S2Sn, sheet, 180°-twisted bilayer, S-on-Sn stacking by DFT-LDA => ionization potential 6.85 eV
Cd4S2TeSe (P-4m2), 3 + 3 superlattice by Stillinger-Weber (force field) => average volume per atom 27.6 Å^3/atom